compound & space group & system & theory & remark & result \\
\hline
hexagonal yttrium indium oxide & P6$_3$cm & - & rMS-RPBEl & doubtful: it includes the strain energy of another functional's geometry & formation enthalpy -2.45 eV/atom \\
orthorhombic AgAsS & Pnma & bismuth on the arsenic site ($\mathrm{Bi_{As}}$), 1 of 8 replaced & r²SCAN & - & substitutional energy 0.13 eV \\
rhombohedral SrCdAsI & R$\bar{3}$m & - & HSE06+D3 & - & unit-cell parameter a 4.516 Å; lattice parameter c 44.43 Å; calculated density 5.103 g/cm³; mean nearest-neighbour (NN) spacing 2.980 Å; average interlayer spacing 14.81 Å \\
monoclinic BTO (001) surface & C2/c & 11.9 Å thick film & LDA & doubtful: it includes the strain energy of another functional's geometry & surface energy γ 0.79 J/m² \\